Simulation summary

With DFT (r2SCAN), we obtain for CsTh2S3 (P-3m1) a calculated density of 6.83 g/cm³, an energy above the convex hull of competing phases of -16 meV/atom, an E_coh of 5.58 eV atom⁻¹ and a density of states at the Fermi energy of 0.37 per eV per atom.